Within r2SCAN, Mo₄Mn₂Al₃C₃ (space group C2/c) is found to have a density of states at the Fermi level of 0.49 per eV per atom.
C₃H₁₁MnNO₈P₂ (space group P1̄) was studied in r²SCAN+U+rVV10, where its electron occupation of the 2p subshell per nitrogen atom equals 3.8, its centre of gravity of the occupied N 2p states with respect to the top of the valence band equals -7.94 eV, its electron occupation of the 1s subshell per hydrogen atom equals 0.5, its centre of gravity of the occupied H 1s states with respect to the top of the valence band equals -7.01 eV, its electron occupation of the 3d subshell per manganese atom equals 5.2 and its centre of gravity of the occupied Mn 3d states with respect to the top of the valence band equals -1.96 eV.
EuRh₂GeSi (space group I4mm) was studied in r2SCAN, where its magnetic moment equals 1.39 μB per atom.
Within r2SCAN, ZrCu2Al5 (space group I4/mmm) is found to have an Im ε_inter at ħω = 3 eV of 23 and an Im ε_inter at ħω = 5 eV of 8.5.